Computed values

Task: estimate the r²SCAN+rVV10 result for Cs2PtO2 [I4/mmm].
Answer: shear modulus G 10 GPa and Young's modulus E 28 GPa

Task: estimate the r²SCAN+rVV10 result for the (11-20) surface plane of MgPbCaTe3 [P3m1].
Answer: surface energy per unit area 0.61 J/m2

Task: estimate the r²SCAN, with faces that a learned potential relaxed and DFT didn't result for Mo2Ti3Si3C [P6_3/mcm] (face: (0 0 1)).
Answer: formation energy of a 5 nm nanoparticle from MLIP-relaxed slabs (no DFT relaxation) -0.477 eV atom⁻¹

Q: What does r²SCAN+rVV10 give for NaMg2GaTe4 [Pnma]?
A: The E_form is -0.82 eV atom⁻¹.

Task: estimate the the study of a defect (r²SCAN, against HSE06's band edges) result for H_i in Cu3AgI4 [P-43m].
Answer: ΔEf of the defect at midgap under optimal growth conditions for its formation 1.36 eV

Task: estimate the r²SCAN result for the (010) surface plane of Al2Zn12Ni15As2 [P2/m].
Answer: ΔE_H* (r2SCAN) -0.65 eV, ΔE_CO* (r2SCAN) -1.73 eV and atomic hydrogen adsorption energy minus CO adsorption energy from the r²SCAN meta-GGA 1.08 eV

Q: What does r²SCAN give for AgBiS2 [Pnma]?
A: The bulk elastic modulus is 40 GPa.

Task: estimate the PBEsol result for the (100) surface of Ba2PdPb [P21/m].
Answer: surface energy per unit area 0.49 J/m2

Task: estimate the r²SCAN result for CaScMg7Sn [P4/nmm].
Answer: E_form -0.12 eV atom⁻¹

Task: estimate the r²SCAN+rVV10 result for Ru4PoTe7 [R3].
Answer: crystal density 9.32 g/cc, energy relative to the most stable decomposition products 8 meV atom⁻¹ and E_coh 4.23 eV atom⁻¹

Q: What does r²SCAN+rVV10 give for La2InH2 [I4/mmm]?
A: The shear modulus G is 26 GPa and the Young's modulus E is 67 GPa.

Q: What does r²SCAN+rVV10 give for wurtzite magnesium telluride?
A: The electron density-of-states effective mass is 0.19 m0, the hole DOS mass is 1.96 m0, the closest approach in energy of the next band to the lowest conduction band in the vicinity of the CBM is 0.33 eV, the lightest principal electron mass is 0.19 m0, the electron effective mass in the heaviest direction is 0.21 m0 and the energy separation between the CBM and the opposite-spin conduction band edge is 0.00 eV.

Q: What does r²SCAN give for the (10-10) surface plane of Pd6SiTe2 [P-62m]?
A: The non-dissociative H2S adsorption energy with the r2SCAN functional is -0.53 eV.

Task: estimate the r²SCAN result for ZnMg2O3 [C2/m].
Answer: V/N 9.4 Å3/atom

Task: estimate the r²SCAN result for Ta2Mg2SrBaN6 [P2/c].
Answer: crystal density 7.00 g/cc, energy relative to the most stable decomposition products 3 meV atom⁻¹ and E_coh 5.64 eV atom⁻¹

Q: What does r²SCAN+rVV10 give for CdMgCa2As2Te [R3m]?
A: The crystal density is 4.55 g/cc, the energy relative to the most stable decomposition products is -1 meV atom⁻¹ and the E_coh is 3.54 eV atom⁻¹.